## Ag2SiS3 in P21/c, +3% uniaxial deformation along [010]
LAK results
computed VBM–CBM gap: 2.17 eV